First-principles data

pristine (0001) facet of Ru, ordered monolayer of the phosphonic acid C6H2F5O3P (R-PO(OH)2 → RPO3H* + ½ H2, R = pentafluorophenyl), packing density 3.17 molecules/nm², 2 per supercell; rev-vdW-DF2 (remark: this kind of calculation missed its lab check; such tilts were far too large); mean tilt of the tails from the surface normal: 3.5 degrees
bare MgO(100) surface, ordered monolayer of the phosphonic acid C6H7O3P (R-PO(OH)2 → RPO3H* + H*, R = phenyl, H* on a surface anion), packing density 3.79 molecules/nm², 2 per supercell; rev-vdW-DF2 (remark: this kind of calculation missed its lab check; such tilts were far too large; protons moved, so the layer isn't quite the equation's product; the molecules pull a cation off the surface, and may etch it); mean tilt of the tails from the surface normal: 17 degrees